Calculated properties

GGA-PBEsol predicts that Ga2TaSc (space group Pmm2, orthorhombic) has a density of 8.560 g/cm³, a mean distance to the nearest neighbour of 2.809 Å, a lattice constant a of 2.905 Å, a lattice constant b of 4.564 Å, a lattice constant c of 5.346 Å and a mean distance from the Ta site to its 12 nearest neighbours of 2.904 Å.
r2SCAN+D3(BJ) predicts that Nb2SSe2Te (space group P3m1, trigonal) (P3m1-ordered, unlike-pair fraction 19%) has a density of 6.163 g/cm³, a mean distance to the nearest neighbour of 2.587 Å, a lattice constant a of 3.478 Å and a lattice constant c of 25.89 Å.
DFT-LDA gives ordered Ge0.5Sn0.5O2 (space group Cmmm, orthorhombic) a density of 6.703 g/cm³, a mean distance to the nearest neighbour of 1.913 Å, a lattice constant a of 6.395 Å, a lattice constant b of 6.503 Å, a lattice constant c of 3.042 Å and a mean distance from the Ge site to its 6 nearest neighbours of 1.909 Å.
GGA-PBE predicts that WZrN2 (space group P-3m1, trigonal) has a density of 11.24 g/cm³, a mean distance to the nearest neighbour of 2.227 Å, a lattice constant a of 2.952 Å, a lattice constant c of 5.934 Å and a mean distance from the W site to its 6 nearest neighbours of 2.193 Å.
rev-vdW-DF2 predicts that WPtSe4 (space group P2/m, monoclinic) has a density of 8.913 g/cm³, a mean distance to the nearest neighbour of 2.542 Å, a lattice constant a of 5.560 Å, a lattice constant b of 3.547 Å, a lattice constant c of 6.567 Å and a β of the conventional cell of 91.82 °.
GGA-PBEsol predicts that ordered Ta0.25Nb0.75Bi (space group C2, monoclinic) has a density of 11.99 g/cm³, a mean distance to the nearest neighbour of 2.853 Å, a lattice constant a of 5.393 Å, a lattice constant b of 12.34 Å, a lattice constant c of 5.393 Å and a β of the conventional cell of 90.23 °.
GGA-PBEsol gives Ag3Br2I (space group P-6m2, hexagonal) a density of 6.844 g/cm³, a mean distance to the nearest neighbour of 2.879 Å, a lattice constant a of 4.101 Å, a lattice constant c of 10.17 Å and a mean distance from the Ag site to its 6 nearest neighbours of 2.913 Å.
GGA-PBE predicts that ZrHfBa2O6 (space group Fm-3m, cubic) ([110] axis strained uniaxially by -1.5%) has a density of 7.135 g/cm³, a mean distance to the nearest neighbour of 2.264 Å, a shortest distance from Hf to its first shell of neighbours of 2.089 Å, a longest distance from Hf to its first shell of neighbours of 2.104 Å and a mean transverse strain of 0.382 %.